Calculated properties

Na2CaPbO4 (sodium calcium lead oxide) (P2/c); DFT (r2SCAN); density 5.67 g/cm³; cohesive energy 4.21 eV/atom
ordered Cs0.5Rb0.5BeVO4 (P-3m1); r2SCAN+rVV10; density 3.85 g/cm³; energy above competing phases 24 meV/atom; cohesive energy 5.69 eV/atom
Lu2Cr3O12 (lutetium chromium oxide) (I-4), spin polarization neglected; r2SCAN+U; density 2.88 g/cm³
ScPtAl (P-62m); DFT (r2SCAN); density 8.44 g/cm³; energy above competing phases 34 meV/atom; cohesive energy 5.63 eV/atom; states at Fermi level 0.75 per eV per atom
Ba2BiCoO6 (I4/mmm); r2SCAN+U; density 7.50 g/cm³; energy above competing phases 15 meV/atom
Rb3GdBr6 (rubidium gadolinium bromide) (C2); r2SCAN+rVV10; density 3.44 g/cm³; energy above competing phases 70 meV/atom; cohesive energy 3.59 eV/atom
Zr6Rh16Si7 (Fm-3m); DFT (r2SCAN); density 9.26 g/cm³; energy above competing phases 11 meV/atom; cohesive energy 6.31 eV/atom; states at Fermi level 0.50 per eV per atom
perovskite barium zirconium trisulfide (Pnma); r2SCAN+rVV10; density 4.34 g/cm³; energy above competing phases -32 meV/atom; cohesive energy 5.65 eV/atom
ZrTi4N5 (R-3m); DFT-PBE; density 5.81 g/cm³; energy above competing phases 33 meV/atom; cohesive energy 7.06 eV/atom; states at Fermi level 0.43 per eV per atom
Ce-Ir-Be compound CeIr4Be4 (P4_2/nmc); DFT (r2SCAN); density 13.20 g/cm³; energy above competing phases 34 meV/atom; cohesive energy 5.95 eV/atom; states at Fermi level 0.07 per eV per atom
ScHfAsTe (R3m); DFT (r2SCAN); density 8.02 g/cm³; cohesive energy 5.12 eV/atom; states at Fermi level 0.071 per eV per atom
low-cristobalite AlPO4 (C2221); DFT (r2SCAN); density 2.30 g/cm³; energy above competing phases 7 meV/atom; cohesive energy 5.91 eV/atom [observed: density 2.28 g/cm³ (orthorhombic (pseudotetragonal), calculated from X-ray cell)]